Calculated properties

H-terminated Si(110) (one H per surface Si atom), etch step (*Si)(*SiH)SiCl2 + Cl2(g) → (*SiH)SiCl3 + *SiCl (Cl2 breaking the Si-Si back bond; once the site has reacted with 1 HCl), 1.25 nm² surface cell by r2SCAN+rVV10 (remark: its k-points omit Γ, so the gap may be too wide) -> position of the slab's highest filled level prior to reaction, with the vacuum level set to zero -5.55 eV, lowest unoccupied orbital energy of the initial slab on the absolute vacuum scale -3.52 eV
α-quartz SiO2(0001) with 9.7 geminal silanols per nm², etch step (*O)SiF3 + Cl2(g) → *OCl + SiClF3(g) (Cl2 breaking the last Si-O back bond; once the site has reacted with 1 HF), 1.44 nm² cell by r2SCAN+rVV10 -> position of the slab's highest filled level prior to reaction, with the vacuum level set to zero -8.18 eV, lowest unoccupied orbital energy of the initial slab on the absolute vacuum scale -1.92 eV, transition-state shift in the cell's outward dipole moment, referenced to the surface before the step 0.03 e Å